{"formula": "OsMoKO6", "sg": "P312", "case": "on the lattice of KCrOsO6", "xc": "HSE06", "maximum atom-resolved spin moment [μB]": 2.156, "median of the optical transition energies [eV]": 6.280}